Simulation summary

| crystal | system | functional | remark | result |
|---|---|---|---|---|
| MoO2Cl2 adsorbed on amorphous HfO2 with 6.7 OH per nm² | coverage 0.84 per nm², intact | r2SCAN+rVV10 | one small patch, and a learned potential made the glass | deformation energy of the surface 1.77 eV; deformation energy of the adsorbate 1.62 eV; interaction energy of the deformed adsorbate and surface -5.32 eV; nonlocal dispersion term of the adsorption energy -0.47 eV; zero-point energy change on adsorption 0.04 eV; highest harmonic wavenumber of the adsorbate 969 cm-1 |
| CHF3 on clean Ru(0001) | adsorbed without dissociation, 0.99/nm² | r2SCAN+rVV10 | - | shortest nonbonded distance from adsorbate F to surface Ru 2.97 Å; largest change in C-F bond length on adsorption -0.008 Å; largest change in C-H bond length on adsorption 0.002 Å |